{"formula": "B2 AuLu", "xc": "AM05", "density of states within about 0.2 eV of the Fermi level [states/eV per atom]": 0.479, "mean Fermi velocity [10⁵ m/s]": 7.196}
{"formula": "CoPdSi2", "sg": "#26", "xc": "SCAN", "density of states within about 0.2 eV of the Fermi level [states/eV per atom]": 0.269}
{"formula": "MnEuO2", "sg": "#166", "case": "(0001) biaxial strain, ε = +2%", "xc": "DFT (PBE)", "remark": "not the ground state; doubtful", "density of states within about 0.2 eV of the Fermi level [states/eV per atom]": 1.016, "spin polarisation near the Fermi level [%]": 62.72}
{"formula": "α-tin monoxide", "sg": "#129", "xc": "DFT-LDA", "density of states within about 0.2 eV of the Fermi level [states/eV per atom]": 0.049}
{"formula": "MoNbSe3Te", "sg": "#156", "xc": "optB88-vdW", "density of states within about 0.2 eV of the Fermi level [states/eV per atom]": 0.584}
{"formula": "Al2Ru4NbTi", "sg": "#166", "case": "(0001) biaxial strain, ε = +1%", "xc": "DFT (PBEsol)", "density of states within about 0.2 eV of the Fermi level [states/eV per atom]": 0.563}
{"formula": "LuTiSeO6", "sg": "P312", "case": "on the lattice of LuTiSO6", "xc": "DFT (PBE)", "density of states within about 0.2 eV of the Fermi level [states/eV per atom]": 0.482}
{"formula": "GaAlNSb", "sg": "Pmm2", "xc": "DFT (PBE)", "density of states within about 0.2 eV of the Fermi level [states/eV per atom]": 0.319, "mean Fermi velocity [10⁵ m/s]": 7.601}
{"formula": "NbSSe", "case": "sheet", "xc": "DFT (PBE)", "density of states within about 0.2 eV of the Fermi level [states/eV per atom]": 0.895}
{"formula": "ZrHfCo4Si4", "sg": "#12", "case": "under uniaxial strain of -2% in the [100] direction", "xc": "DFT (PBEsol)", "density of states within about 0.2 eV of the Fermi level [states/eV per atom]": 0.554, "energy relative to the unstrained cell [meV/atom]": 5.086, "uniaxial stress, positive in tension [GPa]": -5.736}
{"formula": "Ge2Ga2Te5", "sg": "#164", "case": "(0001) biaxial strain, ε = -1.2%", "xc": "rev-vdW-DF2", "remark": "doubtful", "density of states within about 0.2 eV of the Fermi level [states/eV per atom]": 0.402, "energy relative to the unstrained cell [meV/atom]": 2.102}
{"formula": "cubic trivanadium silicide", "xc": "AM05", "density of states within about 0.2 eV of the Fermi level [states/eV per atom]": 1.507}
{"formula": "SnIn2NiO6", "sg": "#187", "case": "under biaxial strain of +3.6% in the (0001) plane, other dimensions fixed", "xc": "DFT (PBEsol)", "density of states within about 0.2 eV of the Fermi level [states/eV per atom]": 0.156, "mean in-plane stress, positive in tension [GPa]": 11.18}
{"formula": "PtRu", "sg": "#166", "case": "(0001) biaxial strain, ε = +0.5%", "xc": "LDA (VWN)", "density of states within about 0.2 eV of the Fermi level [states/eV per atom]": 1.412, "mean Fermi velocity [10⁵ m/s]": 4.382}
{"formula": "HgScC2", "sg": "#129", "xc": "PW91", "density of states within about 0.2 eV of the Fermi level [states/eV per atom]": 0.414}
{"formula": "NbHf4C5", "sg": "#166", "xc": "DFT (PBE)", "density of states within about 0.2 eV of the Fermi level [states/eV per atom]": 0.231}
{"formula": "GeC", "sg": "P-6m2", "xc": "DFT (PBE)", "density of states within about 0.2 eV of the Fermi level [states/eV per atom]": 0.389, "mean Fermi velocity [10⁵ m/s]": 9.893, "energy relative to the Pm structure [meV/atom]": 814.9}
{"formula": "C15 Co2Zr", "case": "moments aligned ferromagnetically", "xc": "DFT (PBE)", "density of states within about 0.2 eV of the Fermi level [states/eV per atom]": 1.305, "spin polarisation near the Fermi level [%]": -2.53, "largest spin moment on one atom [μB]": 0.201}
{"formula": "MnVZr", "sg": "#74", "case": "under uniaxial strain of +1.5% in the [010] direction", "xc": "WC", "density of states within about 0.2 eV of the Fermi level [states/eV per atom]": 0.848}
{"formula": "SrNiPt", "sg": "Imma", "xc": "DFT (PBEsol)", "density of states within about 0.2 eV of the Fermi level [states/eV per atom]": 0.800}
{"formula": "Al2Ir", "sg": "#225", "xc": "r2SCAN meta-GGA", "density of states within about 0.2 eV of the Fermi level [states/eV per atom]": 0.404, "mean Fermi velocity [10⁵ m/s]": 8.826}
{"formula": "TaHfC2", "sg": "R-3m", "case": "on the lattice of TaNbC2", "xc": "optB88-vdW", "density of states within about 0.2 eV of the Fermi level [states/eV per atom]": 0.275, "mean Fermi velocity [10⁵ m/s]": 7.469}
{"formula": "ordered Co2Si0.5Ge0.5", "sg": "#187", "xc": "DFT (PBEsol)", "density of states within about 0.2 eV of the Fermi level [states/eV per atom]": 0.980}
{"formula": "niobium phosphide", "sg": "#187", "case": "(0001) biaxial strain, ε = +1.5%", "xc": "DFT (PBEsol)", "density of states within about 0.2 eV of the Fermi level [states/eV per atom]": 0.295, "mean Fermi velocity [10⁵ m/s]": 3.224, "energy relative to the unstrained cell [meV/atom]": 6.065, "mean in-plane stress, positive in tension [GPa]": 4.033}
{"formula": "MnCoAl2", "sg": "P4/mmm", "case": "-2.4% biaxial strain in the (110) plane", "xc": "r2SCAN meta-GGA", "remark": "doubtful", "density of states within about 0.2 eV of the Fermi level [states/eV per atom]": 0.528, "mean Fermi velocity [10⁵ m/s]": 2.986, "spin polarisation near the Fermi level [%]": -65.75, "largest spin moment on one atom [μB]": 2.151}
{"formula": "PbHgBa", "sg": "#12", "case": "(001) biaxial strain, ε = +4.5%", "xc": "PBE+D3", "remark": "doubtful", "density of states within about 0.2 eV of the Fermi level [states/eV per atom]": 0.298}
{"formula": "Pt2Cu3La", "sg": "#191", "xc": "DFT (PBEsol)", "density of states within about 0.2 eV of the Fermi level [states/eV per atom]": 0.273}
{"formula": "Fe2BaS4", "sg": "#87", "xc": "DFT (PBE)", "remark": "doubtful: the average over energy may be far from the value at the Fermi level itself, and can even change the other way", "density of states within about 0.2 eV of the Fermi level [states/eV per atom]": 0.619}
{"formula": "Li4RhH4", "sg": "I4/m", "xc": "rSCAN", "density of states within about 0.2 eV of the Fermi level [states/eV per atom]": 0.126}
{"formula": "Mg2YSbO2", "sg": "I4/mmm", "case": "at 4 GPa", "xc": "DFT (PBEsol)", "density of states within about 0.2 eV of the Fermi level [states/eV per atom]": 0.025}
{"formula": "CrCo2Si", "sg": "#225", "xc": "WC", "density of states within about 0.2 eV of the Fermi level [states/eV per atom]": 0.556, "mean Fermi velocity [10⁵ m/s]": 1.940, "spin polarisation near the Fermi level [%]": 99.04, "largest spin moment on one atom [μB]": 1.957}
{"formula": "MnP-type nickel monosilicide", "case": "P = 3 GPa", "xc": "DFT (PBE)", "density of states within about 0.2 eV of the Fermi level [states/eV per atom]": 0.269}